* Be3HgTe4 (P-43m): HSE06 calculated energy band gap 1.71 eV
* PbLaS2F (P4/nmm, no. 129), on the lattice of BaLaS2F: HISS+SOC calculated energy band gap 1.30 eV
* Hf3NbC4 (Pm-3m, no. 221): HSE06 calculated energy band gap 0.00 eV
* Sr4PbSe5 (I4/m, no. 87), on the lattice of Sr4PbS5: WC calculated energy band gap 1.85 eV
* Ba2SnO4 (Pbam, no. 55), on the lattice of Ba2PtO4: WC calculated energy band gap 2.24 eV
* Li2HgSiS3Se (Cm, no. 8): PBEsol+D3 calculated energy band gap 1.71 eV
* GaBNAs (Pmc21, no. 26), on the lattice of GaBNP: HSE12 calculated energy band gap 1.12 eV
* Ga2AlBP4 (R3m, no. 160): AM05 calculated energy band gap 0.92 eV
* LiTiPtAl (F-43m, no. 216), on the lattice of LiTiPtGa: PBE0 calculated energy band gap 2.37 eV
* Ca2PbBr6 (C2/m, no. 12), +1.2% biaxial strain in the (001) plane: GW (G0W0@PBE) calculated energy band gap 4.95 eV
* MgSc2O (R3m, no. 160): HSE06 calculated energy band gap 0.00 eV
* MgBi2 (I4122, no. 98): LDA calculated energy band gap 0.00 eV